DFT results

r2SCAN meta-GGA gives As3 Ga5 S3 (space group Pmm2) a compression modulus of 51 GPa.
r2SCAN meta-GGA gives Y2Cu4GaGe3 (space group P-4m2) a formation energy of -0.54 eV per atom.
r2SCAN meta-GGA predicts that Nb2IrGa3 (space group P63/mmc) has a Ga NQCC (absolute value) of 23.6 MHz and a maximum gallium nuclear quadrupole resonance (NQR) frequency of 12.2 MHz.
r2SCAN meta-GGA predicts that Fe2ZrAl (space group Pmma) has a magnetic moment of 0.00 μ_B/atom.
r2SCAN+rVV10 gives Bi1 Sb2 Sc4 Te1 (space group P2/m) a Bader partial charge averaged over Sc sites of 1.57 e, a Bader partial charge averaged over Bi sites of -1.53 e, a Bader partial charge averaged over Sb sites of -1.67 e and a Bader partial charge averaged over Te sites of -1.38 e.
r2SCAN+rVV10 gives CsNaPtP2 (space group Cmcm) a splitting of the top two valence bands of 1.03 eV.
r2SCAN+U gives F6 W1 Zn1 (space group R3̄) a Curie–Weiss temperature of -1.0 K.
r2SCAN meta-GGA predicts that H2 I2 O3 Pb3 (space group C2/m) has a Bader volume averaged over Pb sites of 25.5 Å3, a Bader volume averaged over O sites of 15.7 Å3, a Bader volume averaged over H sites of 4.0 Å3 and a Bader volume averaged over I sites of 50.1 Å3.
r2SCAN meta-GGA gives Hf9Mo4Ni (space group P63/mmc) a formation energy of -0.18 eV per atom.
r2SCAN+U predicts that PbZnMnF6 (space group P-31c) has a calculated E_g^dir of 3.59 eV and a calculated band gap including spin-orbit coupling of 3.10 eV.
r2SCAN meta-GGA gives Ge2 La1 Zn3 (space group C2/m) a V_zz at the La nucleus of 3.84 ×10²¹ V/m², an EFG asymmetry parameter η at the La site of 0.60, a La NQCC (absolute value) of 19.1 MHz and a maximum lanthanum nuclear quadrupole resonance (NQR) frequency of 3.95 MHz.
r2SCAN meta-GGA predicts that Ca2 Ge4 Pt1 Rh1 (space group Amm2) (remark: metallic, and in good metals electrons carry most of the heat) has a K/G of 2.30, a compressional wave velocity of 4.00 km/s, a sound velocity v_T (shear mode) of 2.09 km/s, an average acoustic velocity of 2.34 km/s, a T_Debye of 261 K and a minimum lattice thermal conductivity κ_min of 0.64 W m⁻¹ K⁻¹.
r2SCAN meta-GGA predicts that Mn1 Ni1 Pt3 (space group Cmcm) has a number of electrons in occupied 3d states per Mn atom of 5.5, a normalized first moment of the occupied Mn 3d projected density of states about E_F of -2.86 eV, a number of electrons in occupied 3d states per Ni atom of 8.7, a normalized first moment of the occupied Ni 3d projected density of states about E_F of -2.12 eV, a number of electrons in occupied 5d states per Pt atom of 9.0 and a normalized first moment of the occupied Pt 5d projected density of states about E_F of -3.45 eV.
HSE06 hybrid DFT predicts that RhAsO4 (space group Cmmm) has a calculated E_g^dir of 0.73 eV, a calculated band gap including spin-orbit coupling of 0.86 eV and a calculated E_g^dir (with SOC) of 0.86 eV.
HSE06 hybrid DFT gives O5 Pb1 Si1 Ti1 (space group C2/c) a calculated band gap E_g of 3.20 eV.
r2SCAN meta-GGA gives Co1 Fe1 Pt2 (space group I4/mmm) a plasma energy of 6.25 eV, a root-mean-square Fermi velocity of 6.82 ×10⁵ m/s, a ρ·λ of 10.5 ×10⁻¹⁶ Ω m², a minimum unscreened plasma frequency of 6.13 eV, a largest principal plasma frequency of 6.30 eV and a resistivity–mean free path product along the best axis of 10.3 ×10⁻¹⁶ Ω m².
r2SCAN meta-GGA gives Mn3 Nb2 Rh1 (space group P6₃/mmc) a magnetic moment of 0.00 μ_B/atom.
r2SCAN meta-GGA predicts that RbTbMo2O8 (space group P-3m1) has a splitting of the top two valence bands of 0.00 eV.
r2SCAN+U gives F3 O3 V2 (space group P1) a Néel temperature of 15 K, a mean-field ordering temperature of 21 K, a Curie–Weiss temperature of -15 K, an energy width of the spin-wave spectrum of 13 meV, a speed of the fastest magnons of 5.5 km/s and a minimum magnon velocity v_min of 2.2 km/s.
r2SCAN+rVV10 gives Br6 K1 Ta1 Tl1 (space group P3̄1c) an energy above the ground-state hull of 77 meV/atom, a cohesive energy (E_coh) of 3.45 eV per atom, a D_calc of 4.74 g/cm³ and a spin-orbit-corrected formation energy per atom of -1.149 eV per atom.
r2SCAN meta-GGA predicts that Li2 Na1 S6 Sc3 (space group C2/m) has an energy above the ground-state hull of 10 meV/atom, a cohesive energy (E_coh) of 4.85 eV per atom and a D_calc of 2.69 g/cm³.
r2SCAN meta-GGA gives K2 O12 Se4 Zn3 (space group C2/c) a DOS effective mass m_d* of the conduction band of 8.5 m₀, an effective density of states for electrons at T = 300 K of 6.2e+20 per cm³, an energy offset of the second conduction band from the first of 0.00 eV, a hole effective mass of 8.4 m₀, a m_h* (DOS) of 8.6 m₀ and a valence band effective density of states N_v at 300 K of 6.4e+20 per cm³.
r2SCAN meta-GGA gives Sc4NTe3 (space group Cmmm) a 3d-projected local density of states at the Fermi level per eV per scandium atom of 1.01, a 2p-projected local density of states at the Fermi level per eV per nitrogen atom of 0.043, a 5s-projected local density of states at the Fermi level per eV per tellurium atom of 0.007 and a 5p-projected local density of states at the Fermi level per eV per tellurium atom of 0.13.
r2SCAN meta-GGA predicts that B1 Sn1 Y3 (space group Pm3̄m) has a V_zz at the Y nucleus of -24.7 ×10²¹ V/m², an EFG asymmetry parameter η at the Y site of 0.00, a V_zz at the Sn nucleus of 0.00 ×10²¹ V/m² and a V_zz at the B nucleus of 0.00 ×10²¹ V/m².
r2SCAN meta-GGA gives C4 Na2 O8 Sn1 (space group C2/c) a K/G of 1.65, a compressional wave velocity of 4.05 km/s, a sound velocity v_T (shear mode) of 2.34 km/s, an average acoustic velocity of 2.60 km/s, a T_Debye of 333 K and a minimum lattice thermal conductivity κ_min of 0.90 W m⁻¹ K⁻¹.
r2SCAN+rVV10 predicts that Pt1 Te1 Y3 (space group P2₁/m) has an interband imaginary permittivity ε″ at 3 eV of 6.3 and an interband imaginary permittivity ε″ at 5 eV of 8.8.
r2SCAN+rVV10 predicts that Ag3 Cl2 Te2 (space group C2/m) has a Bader volume averaged over Ag sites of 20.0 Å3, a Bader volume averaged over Te sites of 32.3 Å3 and a Bader volume averaged over Cl sites of 24.2 Å3.
r2SCAN with spin–orbit coupling gives K2 Na1 Pa1 Se4 (space group P2/m) a spin-orbit-induced spin splitting in the valence band of 0.00 meV, a VB spin-splitting coefficient α of 0.00 eV Å, a SOC-induced conduction-band spin splitting of 0.00 meV and a CB spin-splitting coefficient α of 0.00 eV Å.
r2SCAN meta-GGA predicts that Ga6 Ru1 (space group Cmcm) has a V_zz at the Ru nucleus of -2.09 ×10²¹ V/m², an EFG asymmetry parameter η at the Ru site of 0.39, a Ru NQCC (absolute value) of 23.2 MHz and a maximum ruthenium nuclear quadrupole resonance (NQR) frequency of 6.77 MHz.
HSE06 hybrid DFT gives Fe2 O6 Pa1 Ti1 (space group P1) a maximum magnitude of the atomic-sphere moment μ(Fe) of 3.41 μ_B and a maximum magnitude of the atomic-sphere moment μ(Ti) of 0.67 μ_B.
r2SCAN+U predicts that Fe3 O13 P3 Zn1 (space group P2₁/m) has a valence band edge splitting ΔE_v between spin channels of 0.11 eV and an opposite-spin CBM relative to the overall CBM of 0.42 eV.
HSE06 hybrid DFT predicts that Ba2 K3 Np1 S6 (space group C2/m) has a calculated band gap E_g of 1.75 eV.